Computed values

According to PBE, a neutral vacant Cu site (Vac_Cu) in intermetallic Ir2PtCuAl4 in Pm (32-atom cell) has an average outward relaxation of the first-neighbor shell around the defect of -0.016 Å and a maximum change in position of a host atom of 0.076 Å.
At the r²SCAN level, a neutral vacant Zn site (Vac_Zn) in cadmium mercury zinc selenide (Cd3HgZnSe5) in Cm (40-atom cell) shows an average outward relaxation of the first-neighbor shell around the defect of -0.088 Å and a maximum change in position of a host atom of 0.373 Å.
At the r²SCAN level, a neutral Ga-on-In antisite (Ga_In) in ordered In0.25Ga0.75N in P63mc (48-atom cell) shows an average outward relaxation of the first-neighbor shell around the defect of -0.154 Å and a maximum change in position of a host atom of 0.155 Å.
At the PBEsol level, a neutral vacant Li site (Vac_Li) (14-fold site) in α-LiH2N in I-4 (32-atom cell) shows an average outward relaxation of the first-neighbor shell around the defect of -0.111 Å and a maximum change in position of a host atom of 0.501 Å.
At the PBEsol level, a neutral vacant Cu site (Vac_Cu) in intermetallic AlCu in R-3m (32-atom cell) shows an average outward relaxation of the first-neighbor shell around the defect of 0.008 Å and a maximum change in position of a host atom of 0.050 Å.
At the PBEsol level, a neutral vacant P site (Vac_P) (site 2 of 2) in titanium phosphide (TiP) in P63/mmc (32-atom cell) shows an average outward relaxation of the first-neighbor shell around the defect of 0.026 Å and a maximum change in position of a host atom of 0.046 Å.
According to PBE, a neutral Ni vacancy in TiNiSi2 in P4/mmm (32-atom cell) has an average outward relaxation of the first-neighbor shell around the defect of -0.005 Å and a maximum change in position of a host atom of 0.314 Å.
According to PBE, a neutral W-on-Ti antisite (W_Ti) in intermetallic TiW2 in Cmmm (36-atom cell) (remark: doubtful: the result may have an error that comes from the set-up or the analysis) has an average outward relaxation of the first-neighbor shell around the defect of -0.003 Å.
At the r²SCAN level, a neutral Ag-on-Au antisite (Ag_Au) in sylvanite AuAgTe4 (24-atom cell) shows an average outward relaxation of the first-neighbor shell around the defect of 0.039 Å and a maximum change in position of a host atom of 0.041 Å.
At the PBE+D3(BJ) level, a neutral Mo-on-W antisite (Mo_W) (site 1 of 2) in ordered W0.75Mo0.25S2 in P-6m2 (48-atom cell) shows an average outward relaxation of the first-neighbor shell around the defect of -0.002 Å and a maximum change in position of a host atom of 0.005 Å.
According to r²SCAN, a neutral vacant Pd site (Vac_Pd) in ruthenium palladium silicide (RuPdSi4) in R-3m (24-atom cell) has an average outward relaxation of the first-neighbor shell around the defect of -0.039 Å and a maximum change in position of a host atom of 0.546 Å.
At the PBE level, a neutral vacant O site (Vac_O) in lanthanum oxide (La2O3) in P6/mmm (30-atom cell) shows an average outward relaxation of the first-neighbor shell around the defect of 0.098 Å and a maximum change in position of a host atom of 0.099 Å.
At the r²SCAN level, a neutral Ge-on-Si antisite (Ge_Si) (next to 3 Ge and 1 Sn) in SnGeSi in P3m1 (24-atom cell) shows an average outward relaxation of the first-neighbor shell around the defect of 0.035 Å and a maximum change in position of a host atom of 0.039 Å.
At the PBEsol level, a neutral vacant Ga site (Vac_Ga) (7-fold site) in intermetallic Ru3Ga4 in P-1 (35-atom cell) shows an average outward relaxation of the first-neighbor shell around the defect of -0.051 Å and a maximum change in position of a host atom of 0.214 Å.
According to r²SCAN, a neutral Se-on-Te antisite (Se_Te) in ordered ZnTe0.25Se0.75 in P-43m (32-atom cell) has an average outward relaxation of the first-neighbor shell around the defect of -0.127 Å and a maximum change in position of a host atom of 0.127 Å.
At the LDA level, a neutral Al-on-As antisite (Al_As) (3-fold site) in AlB3P2As2 in R3m (32-atom cell) shows an average outward relaxation of the first-neighbor shell around the defect of 0.071 Å and a maximum change in position of a host atom of 0.072 Å.